Calculated properties

Within r²SCAN with semicore states, an In atom (bonded to 5 O at 2.08 to 2.27 Å) in amorphous 1:2:1 indium-gallium-zinc oxide (defect-free, melt-quenched sample 1) (remark: such values missed their lab check, which had only other elements; a learned potential made the glass) is found to have a C_Q(¹¹⁵In) of -182 MHz. Within HSE06 on r²SCAN geometries, an In atom (bonded to 5 O; 3.52 Å from the defect) at an O vacancy (charge 0; the missing O was bonded to 2 In and 1 Ga; nearest metals Ga at 1.6 Å, In at 2.0 Å, In at 2.2 Å, Ga at 3.0 Å and In at 3.5 Å) in amorphous ternary oxide containing indium and gallium in a mole ratio of 3 to 1 (remark: such values missed their lab check, which had only other elements; a learned potential made the glass; the sign means little, as η is near 1) is found to have a C_Q(¹¹⁵In) of -133 MHz. Within r²SCAN, an In atom (bonded to 6 O; 2.81 Å from the defect) at an O vacancy holding two H (charge +2; as one H on metal and a hydroxyl; the missing O was bonded to 1 In, 1 Ga and 1 Zn; nearest metals Ga at 1.8 Å, In at 2.4 Å, Zn at 2.5 Å, Zn at 3.0 Å and Ga at 3.6 Å) in amorphous InGaZnO<sub>4</sub> (remark: such values missed their lab check, which had only other elements; a learned potential made the glass) is found to have a C_Q(¹¹⁵In) of -134 MHz and an asymmetry η<sub>Q</sub> of the quadrupole coupling tensor of 0.82. An In atom (bonded to 5 O at 2.07 to 2.26 Å) in amorphous 4:1:1 indium-gallium-zinc oxide (defect-free, melt-quenched sample 4) was studied in r²SCAN with semicore states (remark: such values missed their lab check, which had only other elements; a learned potential made the glass), where its C_Q(¹¹⁵In) equals -206 MHz. An In atom (with a share of the trapped electrons; neighbours O at 2.14, 2.23, 2.23 and 2.54 Å; nearest metal Ga at 2.80 Å; 1.75 Å from the defect) at an O vacancy holding one H (charge -1; as H on metal; the missing O was bonded to 2 In and 1 Ga; nearest metals Ga at 1.5 Å, In at 1.7 Å, In at 2.3 Å, Ga at 3.8 Å and In at 3.9 Å) in amorphous In-Ga-Zn oxide (In:Ga:Zn = 2:1:1) was studied in r²SCAN (remark: such values missed their lab check, which had only other elements; a learned potential made the glass; metals trap two of the electrons, and in HSE06 such forms are almost never as stable as charge +1), where its C_Q(¹¹⁵In) equals -367 MHz and its asymmetry η<sub>Q</sub> of the quadrupole coupling tensor equals 0.32. Within LAK on r²SCAN geometries, an In atom (bonded to 5 O; 3.93 Å from the defect) at an O vacancy holding two H (charge +2; as one H on metal and a hydroxyl; the missing O was bonded to 2 In, 1 Ga and 1 Zn; nearest metals In at 2.1 Å, Zn at 2.2 Å, In at 2.2 Å, Ga at 2.4 Å and Ga at 3.7 Å) in amorphous 10:1:1 indium-gallium-zinc oxide (remark: such values missed their lab check, which had only other elements; a learned potential made the glass) is found to have a C_Q(¹¹⁵In) of 182 MHz. An In atom (bonded to 5 O; 2.59 Å from the defect) at an O vacancy holding two H (charge +2; as one H on metal and a hydroxyl; the missing O was bonded to 3 In; nearest metals In at 2.0 Å, In at 2.3 Å, In at 2.6 Å, In at 2.9 Å and In at 3.3 Å) in amorphous 5:1:6 indium-gallium-zinc oxide was studied in r²SCAN (remark: such values missed their lab check, which had only other elements; a learned potential made the glass; the sign means little, as η is near 1), where its C_Q(¹¹⁵In) equals 154 MHz and its asymmetry η<sub>Q</sub> of the quadrupole coupling tensor equals 0.96. An In atom (bonded to 6 O; 3.44 Å from the defect) at interstitial H (charge -1; as H on metal; nearest metals In at 1.8 Å, Ga at 1.8 Å, In at 3.1 Å, Ga at 3.1 Å and In at 3.4 Å) in amorphous 3:1:1 indium-gallium-zinc oxide was studied in r²SCAN (remark: such values missed their lab check, which had only other elements; a learned potential made the glass; usually not the lowest form at this charge), where its C_Q(¹¹⁵In) equals -142 MHz and its asymmetry η<sub>Q</sub> of the quadrupole coupling tensor equals 0.48. Within HSE06 on r²SCAN geometries, an In atom (neighbours O at 2.07, 2.08, 2.19, 2.20 and 2.24 Å; nearest metal Ga at 3.28 Å; 2.59 Å from the defect) at an O vacancy (charge +2; the missing O was bonded to 2 In and 1 Ga; nearest metals Ga at 1.8 Å, In at 2.5 Å, In at 2.6 Å, In at 2.9 Å and In at 3.4 Å) in amorphous In-Ga oxide (In:Ga = 2:1) (remark: such values missed their lab check, which had only other elements; a learned potential made the glass; includes a lasting rearrangement of the glass) is found to have a C_Q(¹¹⁵In) of 225 MHz and an asymmetry η<sub>Q</sub> of the quadrupole coupling tensor of 0.81. Within LAK on r²SCAN geometries, an In atom (bonded to 6 O at 2.06 to 2.53 Å) in amorphous In2O3 (defect-free, quenched sample 4) (remark: such values missed their lab check, which had only other elements; a learned potential made the glass) is found to have a C_Q(¹¹⁵In) of 224 MHz. Within HSE06 on r²SCAN geometries, an In atom (bonded to 6 O; 2.90 Å from the defect) at interstitial H (charge -1; as a hydroxyl; nearest metals Ga at 2.4 Å, Zn at 2.6 Å, In at 2.9 Å, Zn at 3.0 Å and Zn at 3.0 Å) in amorphous 1:3:2 indium-gallium-zinc oxide (remark: such values missed their lab check, which had only other elements; a learned potential made the glass; metals trap two of the electrons, and in HSE06 such forms are almost never as stable as charge +1; includes a lasting rearrangement of the glass) is found to have a C_Q(¹¹⁵In) of 342 MHz. Within LAK on r²SCAN geometries, an In atom (bonded to 5 O; 3.28 Å from the defect) at an O vacancy (charge +2; the missing O was bonded to 4 In; nearest metals In at 2.3 Å, In at 2.3 Å, In at 2.6 Å, In at 2.6 Å and In at 3.3 Å) in amorphous 4:2:3 indium-gallium-zinc oxide (remark: such values missed their lab check, which had only other elements; a learned potential made the glass) is found to have a C_Q(¹¹⁵In) of -108 MHz. An In atom (bonded to 6 O at 2.08 to 2.45 Å) in amorphous In-Ga-Zn oxide (In:Ga:Zn = 2:1:2) (defect-free, quenched sample 1) was studied in r²SCAN (remark: such values missed their lab check, which had only other elements; a learned potential made the glass), where its C_Q(¹¹⁵In) equals 199 MHz and its asymmetry η<sub>Q</sub> of the quadrupole coupling tensor equals 0.84. Within r²SCAN, an In atom (bonded to 5 O; 3.99 Å from the defect) at an O vacancy holding two H (charge 0; as two H on metals; the missing O was bonded to 4 In; nearest metals In at 2.3 Å, In at 2.6 Å, In at 2.6 Å, In at 2.8 Å and Zn at 3.0 Å) in amorphous ternary oxide containing indium and zinc in a mole ratio of 1 to 2 (remark: such values missed their lab check, which had only other elements; a learned potential made the glass) is found to have a C_Q(¹¹⁵In) of 227 MHz and an asymmetry η<sub>Q</sub> of the quadrupole coupling tensor of 0.36. Within r²SCAN, an In atom (bonded to 5 O; 2.65 Å from the defect) at an O vacancy holding two H (charge +2; as one H on metal and a hydroxyl; the missing O was bonded to 3 In; nearest metals In at 2.1 Å, In at 2.1 Å, In at 2.3 Å, In at 3.4 Å and In at 3.6 Å) in amorphous ternary oxide containing indium and zinc in a mole ratio of 5 to 1 (remark: such values missed their lab check, which had only other elements; a learned potential made the glass; includes a lasting rearrangement of the glass) is found to have a C_Q(¹¹⁵In) of 255 MHz and an asymmetry η<sub>Q</sub> of the quadrupole coupling tensor of 0.52. An In atom (bonded to 6 O; 3.43 Å from the defect) at interstitial H (charge -1; as a hydroxyl; nearest metals Zn at 2.5 Å, Zn at 2.5 Å, Zn at 2.6 Å, In at 2.6 Å and In at 2.6 Å) in amorphous ternary oxide containing indium and zinc in a mole ratio of 1 to 1 was studied in r²SCAN (remark: such values missed their lab check, which had only other elements; a learned potential made the glass; metals trap two of the electrons, and in HSE06 such forms are almost never as stable as charge +1; the sign means little, as η is near 1), where its C_Q(¹¹⁵In) equals -157 MHz and its asymmetry η<sub>Q</sub> of the quadrupole coupling tensor equals 0.92. An In atom (bonded to 5 O and 1 H; to 5 O without the defect; 1.90 Å from the defect) at interstitial H (charge -1; as H on metal; nearest metals Zn at 1.7 Å, In at 1.9 Å, Zn at 2.3 Å, Zn at 2.9 Å and Ga at 3.1 Å) in amorphous 1:1:2 indium-gallium-zinc oxide was studied in HSE06 on r²SCAN geometries (remark: such values missed their lab check, which had only other elements; a learned potential made the glass; usually not the lowest form at this charge; includes a lasting rearrangement of the glass), where its C_Q(¹¹⁵In) equals -178 MHz. An In atom (bonded to 6 O at 2.08 to 2.40 Å) in amorphous 5:1:3 indium-gallium-zinc oxide (defect-free, melt-quenched sample 3) was studied in r²SCAN (remark: such values missed their lab check, which had only other elements; a learned potential made the glass), where its C_Q(¹¹⁵In) equals -272 MHz and its asymmetry η<sub>Q</sub> of the quadrupole coupling tensor equals 0.44.